Computed values

Formula & Theory & Remark & Activation energy Q for diffusion parallel to [1$\bar{1}$00], incl. any defect formation [eV] & Activation energy Q for diffusion parallel to [11$\bar{2}$$\bar{6}$], incl. any defect formation [eV] & Activation energy in the easiest direction minus the bulk value [eV] & Effective boundary activation energy with segregation, Q$_{gb}$ + E$_{seg}$, minus the bulk activation energy (lowest-Q direction) [eV] \\
\hline
B diffusion along the (11-21)[1-100] symmetric tilt grain boundary in hcp Ru & PBEsol & the same calculation in r2SCAN missed its lab check & 1.18 & 1.39 & -0.63 & -0.98 \\